Simulation summary

In2GaPAs2 (P3m1), neutral Ga vacancy (next to 3 As and 1 P), 48-atom cell by LDA (remark: doubtful: the moment doesn't fit the electron count, so bands are partly filled on this k-mesh) → calculated gap between filled and empty levels 0.000 eV
In<sub>6</sub>S<sub>2</sub>Se<sub>3</sub>Te, chlorine on the selenium site (site 1 of 3) in a sheet, 11.1% Cl substitution by HSE06 → calculated gap between filled and empty levels 0.000 eV
LaCu4In (F-43m), neutral Cu vacancy, 24-atom cell by HSE06 → calculated gap between filled and empty levels 0.000 eV
Al6Ge5 (R-3c), Cr substituting for Al, 1 in 24 by r2SCAN+rVV10 (remark: doubtful: the moment doesn't fit the electron count, so bands are partly filled on this k-mesh) → calculated gap between filled and empty levels 0.000 eV